When Fe-site Co (site 1 of 2) in LaBiFe2O6 (R3, No. 146) (1 out of 6) is calculated with PBE, the lattice parameter a is 5.610 Å, the cell parameter along the c axis is 13.72 Å, the average distance from the dopant site to its 6 nearest neighbors is 2.047 Å and the per-atom volume change ΔV/V0 is -0.794 %.